At the r²SCAN level, ScPt2Sn (P6_3/mmc) shows a bulk modulus of 159 GPa.
According to r2SCAN+rVV10, Ag2HgSeBr2 (Cmc2_1) has an electrons per atom (filled shells, Ag 4d) of 9.9, a band centre from the valence band top (filled shells, Ag 4d) of -2.66 eV, an electrons per atom (filled shells, Hg 5d) of 9.9, a band centre from the valence band top (filled shells, Hg 5d) of -6.78 eV, an electrons per atom (filled shells, Se 4p) of 4.7 and a band centre from the valence band top (filled shells, Se 4p) of -2.85 eV.
At the r²SCAN level, Zr2In5 (P4/mbm) shows a shear modulus of 49.2 GPa, a Young's modulus of 122 GPa, a Poisson ratio of 0.24, a density of 7.57 g/cm³, a hydrostatic bulk modulus of 77.8 GPa and a universal anisotropy index of 0.08.
At the r2SCAN+U level, LaMnO3 (C2/c) shows a nearest neighbours (Mn–O) of 1.96 Å and a nearest neighbours (La–O) of 2.40 Å.
At the r²SCAN level, the 119Sn Mössbauer spectrum of Cu6SnWSe8 (F-43m) shows an isomer shift against CaSnO3 or SnO2 (Sn) of 1.85 mm/s and a quadrupole splitting (Sn) of 0.00 mm/s.
According to r²SCAN, Ag4Zn2Al3 (C2/m) has a reflectance (450 nm) of 72 %, a reflectance (550 nm) of 71 %, a reflectance (633 nm) of 69 % and a reflectance (650 nm) of 69 %.
At the r2SCAN+rVV10 level, C7H3AgN2O2S (P2_1/c) shows an electrons per atom (filled shells, Ag 4d) of 9.9, a band centre from the valence band top (filled shells, Ag 4d) of -1.78 eV, an electrons per atom (filled shells, C 2p) of 2.6, a band centre from the valence band top (filled shells, C 2p) of -5.50 eV, an electrons per atom (filled shells, O 2p) of 4.7 and a band centre from the valence band top (filled shells, O 2p) of -3.35 eV.
According to r²SCAN, Y2Mg3In4 (Cmce) has a resistivity times mean free path along worst axis of 35.9 ×10⁻¹⁶ Ω m².
According to r2SCAN+rVV10, La4SbSe2S (Imma) has a formation energy of -2.11 eV/atom.
At the r²SCAN level, Ca2AgRh3O8 (R3m) shows a nearest neighbours (Rh–O) of 1.99 Å, a nearest neighbours (Ca–O) of 2.19 Å and a nearest neighbours (Ag–O) of 2.25 Å.
At the r²SCAN level, YMgCo (C2/m) shows a calculated band gap of 0.00 eV.
At the r²SCAN level, SrAg2Sn2 (C2/m) shows a nearest neighbours (Ag–Sn) of 2.78 Å and a nearest neighbours (Sr–Sn) of 3.57 Å.
According to r2SCAN+U+rVV10, PbV(OH)2F3 (P-1) has a largest spin moment within a sphere of 1.51 μB.
According to r2SCAN+rVV10, Rb4Zr6BCl18 (C2/m) has a nearest neighbours (Zr–B) of 2.33 Å, a nearest neighbours (Zr–Cl) of 2.53 Å and a nearest neighbours (Rb–Cl) of 3.13 Å.
At the r²SCAN level, Ti2PtAuAl2 (P-6m2) shows a log moment slope with log volume of 0.58 and a hydrostatic bulk modulus of 153 GPa.
At the r²SCAN level, Hf2MnGa2 (C2/m) shows a net magnetic moment of 0.00 μB/atom.
According to r²SCAN, ScMg2Ni (Cmcm) has a nearest neighbours (Sc–Ni) of 2.53 Å and a nearest neighbours (Mg–Ni) of 2.63 Å.
According to r²SCAN, Hf5Co4Zn (P4/mmm) has a bulk modulus of 144 GPa.
According to HSE, α-B2O3 has a calculated least direct gap of 8.71 eV and a calculated band gap with spin-orbit coupling of 8.46 eV. In the lab, B2O3 (P3121) shows a band gap of 9.0 eV (α, hexagonal).
According to r²SCAN, WCo7 (P-6m2) has a log moment slope with log volume of 1.50 and a hydrostatic bulk modulus of 232 GPa.
At the r2SCAN+U level, Na3NiSn3O8 (R-3m) shows a formation energy of -1.73 eV/atom.
At the r²SCAN level, Ta2RuPt (P4/mmm) shows a mean Bader charge (Ta) of 1.17 e, a mean Bader charge (Ru) of -0.78 e and a mean Bader charge (Pt) of -1.56 e.
At the r²SCAN level, BaCu2As2 (P4/nmm) shows a nearest neighbours (Cu–As) of 2.52 Å and a nearest neighbours (Ba–Cu) of 3.33 Å.
At the r²SCAN level, Pb2SiS4 (P21/c) shows a mean electron effective mass of 0.65 m_e.